Calculated properties

With r2SCAN+rVV10, we obtain for Ca2TlPb5 intermetallic [Pbam, no. 55] a net magnetic moment of 0.0 μB/atom.
Calculations on MoTeSe [P-3m1, no. 164] with r2SCAN+rVV10 yield a net magnetic moment of 0.0 μB/atom.
With r2SCAN, we obtain for vanadium aluminum carbide (V5AlC2) [Immm, no. 71] a net magnetic moment of 0.0 μB/atom.
Calculations on copper mercury indium telluride (CuHgInTe3) [C2221, no. 20] with HSE06 yield a net magnetic moment of 0.0 μB/atom.
With r2SCAN+U, we obtain for strontium chromium oxide (Sr3Cr2O7) [I4/mmm, no. 139] a net magnetic moment of 0.0 μB/atom.
With PBEsol, we obtain for Cu3Au7 intermetallic [P4/mmm, no. 123] a net magnetic moment of 0.0 μB/atom.
Calculations on CdNi2TeO6 [R3] with r2SCAN+U yield a net magnetic moment of 0.0 μB/atom.
Calculations on iron nickel arsenide (FeNiAs4) [P21/c, no. 14] with r2SCAN yield a net magnetic moment of 0.0 μB/atom.
With r2SCAN, we obtain for manganese vanadium oxide (MnVO4) [Imma, no. 74] a net magnetic moment of 0.0 μB/atom.
With r2SCAN, we obtain for Sc2Zn3Ga3 intermetallic [Pmmm, no. 47] a net magnetic moment of 0.0 μB/atom.
Calculations on rubidium bromate (RbBrO3) [R3m, no. 160] with r2SCAN yield a net magnetic moment of 0.0 μB/atom.
With r2SCAN, we obtain for rubidium iridium antimonide (RbIr4Sb12) [Im-3, no. 204] a net magnetic moment of 0.0 μB/atom.